Simulation summary

Q: What does HSE give for CdSnSe2 (P-6m2)?
A: The computed band gap is 0.00 eV.

Q: What does GGA-PBEsol give for Hf3C2 (P6_3/mmc) (at p = 8 GPa)?
A: The volume is 14.3 Å³ per atom.

Task: estimate the GGA-PBEsol result for Ti3V3Al2C4 (P3m1) (keeping the Ti3Ta3Al2C4 lattice).
Answer: density of states within about 0.4 eV of the Fermi level 0.530 states/eV per atom

Q: What does PET-MAD-S 1.6 (machine-learned potential) give for SnGe2N4 (R3m)?
A: The lowest optical phonon at the zone centre (negative if imaginary) is 129.9 cm⁻¹.

Q: What does HSE06@PBE give for B6N5As (R32) (at p = 3 GPa)?
A: The computed band gap is 2.32 eV.

Task: estimate the GW (G0W0 from PBE) result for rock-salt BaSe (Fm-3m) (+0.75% biaxial strain in the (001) plane).
Answer: computed smallest direct gap 3.287 eV
In experiments on unstrained BaSe (NaCl structure, Fm-3m), the smallest direct gap is 3.66 eV (2 K, at X).

Q: What does GGA-PBE give for a two-dimensional structure of ordered MoSeTe0.5S0.5?
A: The lowest optical phonon at the zone centre (negative if imaginary) is 95.69 cm⁻¹.

Task: estimate the SevenNet-0 (machine-learned potential) result for CoCuAl2 (P4/mmm).
Answer: bulk modulus 127 GPa